Computed values

Formula & Case & Functional & Remark & Minimum energy thermochemically required for the reaction at 0 K [eV] \\
\hline
F⁻ production by DEA to gas-phase SnF$_{2}$(NH$_{2}$)$_{2}$ with SnF(NH$_{2}$)$_{2}$ as the neutral fragment & - & ωB97M-V//ωB97X-D3(BJ) & not checked against measurements & 1.55 \\
gas-phase dissociative ionization e⁻ + Co(allyl)(CO) → Co(allyl)⁺ + CO + 2 e⁻ & - & PBE0-D3(BJ)//ωB97X-D3(BJ) & not checked against measurements & 8.62 \\
the gas-phase dissociative electron attachment e⁻ + Ta(NtBu)Br → Ta(NtBu) + Br⁻ & - & r²SCAN-D4//ωB97X-D3(BJ) & not checked against measurements; a ground state's spin is unsure & 0.87 \\
production of SiH$_{3}$⁻ plus V(SiH$_{3}$)$_{2}$ by dissociative attachment of a free electron to vapor-phase V(SiH$_{3}$)$_{3}$ & - & CCSD(T)//ωB97X-D3(BJ) & not checked against measurements; some of this molecule's thresholds have a large triples correction & 0.39 \\
the gas-phase dissociative electron attachment e⁻ + Pt(CO)2(PH3) → Pt(CO)2⁻ + PH3 & - & CCSD(T)//ωB97X-D3(BJ) & not checked against measurements & -0.04 \\
the gas-phase dissociative ionization e⁻ + CBrI3 → CBrI2 + I⁺ + 2 e⁻ & - & PBE0-D3(BJ)//ωB97X-D3(BJ) & - & 11.88 \\
gas-phase dissociative ionization e⁻ + Si(NHMe) → Si + NHMe⁺ (rearranged) + 2 e⁻ & - & r²SCAN-D4//ωB97X-D3(BJ) & not checked against measurements & 10.24 \\
gas-phase dissociative ionization e⁻ + As(iPr)Cl2 → AsCl2 + iPr⁺ + 2 e⁻ & - & ωB97M-V//ωB97X-D3(BJ) & not checked against measurements & 9.74 \\
gas-phase DI channel e⁻ + IrHF$_{2}$ → 2e⁻ + IrHF⁺ + F & - & PBE0-D3(BJ)//ωB97X-D3(BJ) & not checked against measurements & 14.06 \\
the gas-phase dissociative electron attachment e⁻ + Si(nPr)Cl3 → SiCl3⁻ + nPr & - & PBE0-D3(BJ)//ωB97X-D3(BJ) & not checked against measurements & 0.93 \\
gas-phase dissociative electron attachment e⁻ + Mg(OMe)2 → Mg(OMe)⁻ + OCH3 & - & PBE0-D3(BJ)//ωB97X-D3(BJ) & not checked against measurements & 2.58 \\
the gas-phase dissociative ionization e⁻ + FeCpH → FeH⁺ + Cp + 2 e⁻ & - & r²SCAN-D4//ωB97X-D3(BJ) & not checked against measurements & 11.36 \\
dissociative attachment process e + ZrOI → I + ZrO⁻ in the gas phase & - & PBE0-D3(BJ)//ωB97X-D3(BJ) & not checked against measurements & 2.37 \\
gas-phase ion-pair formation e⁻ + CF3SO3H → CF3SO2⁺ (as loosely held pieces) + OH⁻ + e⁻ & parent molecule: trifluoromethanesulfonic acid & r²SCAN-D4//ωB97X-D3(BJ) & not checked against measurements & 11.50 \\
the gas-phase dissociative ionization e⁻ + MoCpCl2 → MoCl2⁺ + Cp + 2 e⁻ & - & ωB97M-V//ωB97X-D3(BJ) & not checked against measurements & 12.49 \\
dissociative ionization of gaseous TaCl$_{3}$(OH) to TaCl$_{3}$⁺ + OH + 2e⁻ by electron impact & - & PBE0-D3(BJ)//ωB97X-D3(BJ) & not checked against measurements & 12.36 \\
gas-phase dissociative ionization e⁻ + Mo(NtBu)(NH2) → Mo(NH2)⁺ + NtBu + 2 e⁻ & - & ωB97M-V//ωB97X-D3(BJ) & not checked against measurements & 11.30 \\
the gas-phase dissociative ionization e⁻ + AlMe3(PH3) → AlMe3 + PH3⁺ + 2 e⁻ & - & ωB97M-V//ωB97X-D3(BJ) & not checked against measurements & 10.21 \\
ZnF + F⁺ + 2e⁻ channel in the electron ionization of gas-phase ZnF$_{2}$ & - & ωB97M-V//ωB97X-D3(BJ) & not checked against measurements & 22.55 \\
gas-phase dissociative ionization e⁻ + Si(CH2Ph)(OMe)3 → Si(OMe)3 + CH2Ph⁺ + 2 e⁻ & - & ωB97M-V//ωB97X-D3(BJ) & not checked against measurements & 10.91 \\
gas-phase ion-pair formation e⁻ + Hf(NMe2)4 → Hf(NMe2)3⁺ + NMe2⁻ + e⁻ & - & PBE0-D3(BJ)//ωB97X-D3(BJ) & not checked against measurements & 8.79 \\
the gas-phase dissociative electron attachment e⁻ + SiMe(NC4H8) → SiMe⁻ + NC4H8 & ligand: pyrrolidino & CCSD(T)//ωB97X-D3(BJ) & not checked against measurements & 3.21 \\
gas-phase ionizing electron–CoH$_{2}$Cl collision yielding Cl + CoH$_{2}$⁺ + 2e with the ion in a rearranged structure & - & r²SCAN-D4//ωB97X-D3(BJ) & not checked against measurements; a ground state's spin is unsure; a species has a lower, rearranged form & 10.39 \\
RuOBr$_{3}$ + Br⁺ + 2e⁻ channel in the electron ionization of gas-phase RuOBr$_{4}$ & - & PBE0-D3(BJ)//ωB97X-D3(BJ) & not checked against measurements & 12.87 \\